First-principles data

r²SCAN on r²SCAN+rVV10 geometries predicts that an unsupported (100) nanosheet comprising 8 cationic layers of t-HfO$_{2}$ (P42/nmc) (planes indexed using lattice constants 3.6, 3.6, 5.2 Å, after adsorption of 5 H$_{2}$O on each face of the 37 Å² cell) (remark: the same calculation in r2SCAN+rVV10 missed its lab check; it may have no barrier to the lower form; rough, as the bare film leaves this phase; only metastable) has a [E(slab + n H$_{2}$O) − E(bare slab) − n E(H$_{2}$O)]/n of -0.993 eV.

LDA predicts that (Zn, Ta) co-doped rutile TiO$_{2}$ with 1 Zn and 2 Ta on Ti sites in 8 formula units (lowest arrangement found, stress-free, space group Immm, the ideal rutile cell's axes a ≤ b, single domain at 0 K and fixed strain) (remark: the same calculation in r2SCAN+rVV10 missed its lab check; functionals disagree on whether it's polar; undoped rutile TiO2 comes out much too soft) has an avg. static dielectric constant κ of 272, an a-axis static dielectric constant of 347, a b-axis static k value of 347 and a static dielectric constant along c of 122.

PBEsol ΔSCF on r²SCAN+rVV10 geometries predicts that a surface Ga atom (bonded to H and 3 N; level with the surface's top heavy atom; one of 9 alike) of GaN(0001), with H on three in four of the top Ga atoms (remark: its lab check passed, but had no case like this; the slab has an unscreened polarization field; its calibration, in a metal, may not carry over) has a Ga 2p3/2 ionization potential (IP, relative to vacuum, aligned to one experimental line) of 1122.28 eV.

In the lab, Si3 Ti5 (P63/mcm) shows a = 7.444, c = 5.143 Å (hexagonal). RPBE gives Si3 Ti5 (space group P6$_{3}$/mcm) a lattice parameter a of 7.5177 Å and a lattice constant c of 5.1745 Å.

LC-ωPBE-D3(BJ)/SMD//B3LYP-D4 with no outer waters and a literature proton hydration energy predicts that the aqueous half-reaction [MoO3F2(H2O)]²⁻ + e⁻ ⇌ [MoO2F2(OH)2]³⁻ (remark: the same calculation in ωB97M-V/SMD missed its lab check; the method's mean absolute error on like measurements is 0.44 V) has a standard reduction potential on the SHE scale of -1.37 V.

RPBE gives an O vacancy near the interface of Si4O5N2 on Si(001) (0.3 Å into the amorphous Si4O5N2 from interface 1, total charge 0, reaction: Si-Si + H2O → Si-OH + H-Si) (remark: one path at one site in one model; an end point may not be fully relaxed; more than one step, with one saddle converged; not checked against measurements) an energy of the transition state with respect to the neutral site plus free H$_{2}$O of 2.25 eV.

r²SCAN ΔSCF on r²SCAN+rVV10 geometries gives an I atom (in HI2Si; bonded to Si; one of 2 alike) of reacted SiH2I2 (split into HI2Si (on O) and H (on Si)) on dehydrated amorphous SiO$_{2}$ with strained, exposed Si sites and 1.4 free OH/nm² (adsorption density 0.69 nm⁻²) (remark: not checked against measurements; one small patch, and a learned potential made the glass; the surface is metastable, as it has a lower form; other products may be lower) an I 3d5/2 core-level shift with respect to Si-bound I in gaseous SiH$_{2}$I$_{2}$ of -0.67 eV, an initial-state part of BE(I 3d5/2) − BE(3d5/2 of Si-bonded I in SiH$_{2}$I$_{2}$ gas) of -0.01 eV and an I 3d5/2 final-state shift (screening part only) vs. Si-bonded I in SiH$_{2}$I$_{2}$(g) of -0.66 eV.

r²SCAN molecular dynamics gives one impact of a neutral 36 eV Ar atom on (0001) surface of graphite (incidence along the surface normal, impact parameters of 0.70 Å and 0.72 Å with respect to two first-layer C atoms, surface temperature 0 K, depth counted downward from the top host atom) (remark: one trajectory, not a mean) a slab kinetic energy at 1 fs of 0.00 eV, a slab kinetic energy at 5.9 fs of 0.00 eV, a slab kinetic energy at 10.9 fs of 0.08 eV, a slab kinetic energy at 16.4 fs of 1.75 eV, a slab kinetic energy at 19 fs of 4.43 eV and a slab kinetic energy at 25.4 fs of 12.95 eV.

rev-vdW-DF2 predicts that adsorbed layer of I atoms on Ir(111) (surface cell area 1.03 nm²) has an average formation energy per adsorbate with respect to I2 gas, 6.8 adsorbates/nm² of -1.64 eV, an average formation energy per adsorbate with respect to I2 gas, 7.8 adsorbates/nm² of -1.49 eV and an average formation energy per adsorbate with respect to I2 gas, 8.7 adsorbates/nm² of -1.24 eV.

LDA predicts that an antiparallel bilayer of GaSe sliding from AbbA BaaB to AbbA CbbC stacking (sites labeled bottom to top, uppercase for anions and lowercase for cations) (remark: not checked against measurements) has a lattice constant a (taken from the isolated layer and kept fixed) of 3.706 Å, a sliding barrier (out of AbbA BaaB stacking) of 14.32 meV per unit cell, a sliding barrier per area (out of AbbA BaaB stacking) of 1.204 meV/Å², a sliding barrier (out of AbbA CbbC stacking) of 13.92 meV per unit cell and a peak interlayer shear stress (out of AbbA BaaB stacking) of 268 MPa.

PBEsol predicts that a 2-atom palladium cluster supported on hydroxylated α-Al$_{2}$O$_{3}$(0001) bearing 15.3 bridging OH per square nanometre (lowest total energy among the structures sampled, no cluster-surface reaction) (remark: the same calculation in r2SCAN+rVV10 missed its lab check) has an energy per atom to break the cluster up completely into isolated adatoms on the surface of 0.14 eV, an E$_{detach}$ (one atom to an isolated adatom) of 0.29 eV, an E$_{form}$ per atom (vs. bulk metal) of 2.97 eV and an E$_{b}$/n relative to isolated gas-phase atoms (positive = bound) of 1.47 eV.

optB88-vdW on rev-vdW-DF2 geometries predicts that an ordered monolayer of the sulfonic acid C18H38O3S (R-SO3H → RSO3* + H*, R = octadecyl, H* on a surface anion) on bare monoclinic ZrO2(-111) (remark: this kind of calculation missed its lab check) has a grafting density that minimizes the energy per molecule (candidates 2.25 and 4.51) of 2.25 molecules/nm².

r2SCAN gives the $\mathrm{Cu_{i}}$ defect in yttrium aluminum garnet (Y$_{3}$Al$_{5}$O$_{12}$) a closest copper–oxygen distance, charge state +2 of 1.80 Å, a closest copper–oxygen distance, charge state +1 of 1.78 Å and a closest copper–oxygen distance, charge state 0 of 1.88 Å.

scalar-relativistic r²SCAN gives a pair of neutral Mn and As atoms in vacuum (different orbitals for different spins, lowest state found) an expectation value of S² at a separation of 1.2 Å of 2.02, an expectation value of S² at a separation of 1.3 Å of 2.02, an expectation value of S² at a separation of 1.4 Å of 6.06, an expectation value of S² at a separation of 1.5 Å of 6.09, an expectation value of S² at a separation of 1.6 Å of 6.16 and an expectation value of S² at a separation of 1.8 Å of 6.41.

r²SCAN+rVV10 on rev-vdW-DF2 geometries gives an ordered monolayer of the thiol C12H26S (R-SH → RS* + ½ H2, R = dodecyl) on (111) face of bare rhodium (Γ = 5.36 molecules nm⁻², 1/cell) (remark: this kind of calculation missed its lab check; such changes were mostly too negative) a ΔWF upon coating of -1.97 eV.

harmonic transition-state theory on r²SCAN+rVV10//rev-vdW-DF2 gives the reaction NiCp(NO)* → Ni(cyclo[CCHCHCHCH])(NO)* + H* on Si-terminated NiSi2(111) (remark: the same calculation in rev-vdW-DF2 missed its lab check on barriers; the barrier may be too low, as DFT didn't follow the whole path) a log10(k$_{1}$/s⁻¹), forward step, T = 200 °C of -0.4, a log10(k$_{1}$/s⁻¹), forward step, T = 300 °C of 1.9, a log10(k$_{1}$/s⁻¹), forward step, T = 400 °C of 3.5, a log10 of the site-normalized backward rate constant in s⁻¹ at unit coverages, 300 °C of -1.6 and a base-10 logarithm of the reactive sticking coefficient at 300 °C of -0.2.